compound  symmetry  case  method  remark  result
YBiSe<sub>3</sub>  #11  Bi<sub>i</sub> center  hybrid DFT (HSE06)  further charges may be stable  ε(3+/1+) − E<sub>v</sub> 1.37 eV; E<sub>c</sub> − ε(3+/1+) 0.54 eV
KNaS  #62  Mg<sub>Na</sub> center  hybrid DFT (HSE06)  -  ε(1+/0) − E<sub>v</sub> 3.54 eV; E<sub>c</sub> − ε(1+/0) 0.07 eV
cubic Sc<sub>2</sub>O<sub>3</sub>  #206  N<sub>O</sub>-V<sub>O</sub> associate  PBE0  -  ε(4+/2+) − E<sub>v</sub> 1.84 eV; ε(2+/1+) − E<sub>v</sub> 2.03 eV; ε(1+/0) − E<sub>v</sub> 4.25 eV; ε(0/1-) − E<sub>v</sub> 4.94 eV
ilmenite-type ZnSnO<sub>3</sub>  -  Ni<sub>Sn</sub> center  hybrid DFT (HSE06)  -  ε(0/1-) − E<sub>v</sub> 1.87 eV; E<sub>c</sub> − ε(0/1-) 1.49 eV; ε(1-/2-) − E<sub>v</sub> 2.20 eV; E<sub>c</sub> − ε(1-/2-) 1.15 eV
Sn<sub>3</sub>GeO<sub>8</sub>  #71  Cl<sub>O</sub> center, 4h site at (0, 0.2, 0.5)  r²SCAN with HSE06 band edges  -  ε(1+/0) − E<sub>v</sub> 2.85 eV; E<sub>c</sub> − ε(1+/0) 0.02 eV
Ag<sub>2</sub>In<sub>2</sub>Te<sub>3</sub>S  #5  In<sub>Ag</sub> center  hybrid DFT (HSE06)  further charges may be stable  ε(2+/0) − E<sub>v</sub> 0.91 eV; E<sub>c</sub> − ε(2+/0) 0.15 eV
La<sub>3</sub>YO<sub>6</sub>  #206  Mg<sub>La</sub> center  hybrid DFT (HSE06)  further charges may be stable  ε(2+/1+) − E<sub>v</sub> 0.95 eV; E<sub>c</sub> − ε(2+/1+) 3.59 eV; ε(1+/1-) − E<sub>v</sub> 1.21 eV; E<sub>c</sub> − ε(1+/1-) 3.32 eV
Lu<sub>2</sub>WO<sub>6</sub>  #19  O<sub>i</sub> center  hybrid DFT (HSE06)  -  ε(2+/1+) − E<sub>v</sub> 1.45 eV; E<sub>c</sub> − ε(2+/1+) 3.52 eV; ε(1+/0) − E<sub>v</sub> 1.52 eV; E<sub>c</sub> − ε(1+/0) 3.45 eV; ε(0/2-) − E<sub>v</sub> 2.75 eV; E<sub>c</sub> − ε(0/2-) 2.21 eV